Simulation summary

The recoil ejection of Ru from the surface of bare Ru(101̄0) surface (50° off-normal (outward) kick at a random open azimuth to the topmost Ru with 8 Ru-Ru bonds to the surface, 17.2 eV, one trajectory, 0.92 nm² cell, 0 K) was studied in r²SCAN molecular dynamics, where its mag. moment on the Ru (atomic spheres, 14.08 fs) equals 1.16 Bohr magnetons, its mag. moment on the Ru (atomic spheres, 29.16 fs) equals 1.74 Bohr magnetons, its mag. moment on the Ru (atomic spheres, 42.95 fs) equals 2.37 Bohr magnetons, its mag. moment on the Ru (atomic spheres, 58.91 fs) equals 2.70 Bohr magnetons, its mag. moment on the Ru (atomic spheres, 77.38 fs) equals 2.89 Bohr magnetons and its mag. moment on the Ru (atomic spheres, 100.45 fs) equals 3.02 Bohr magnetons.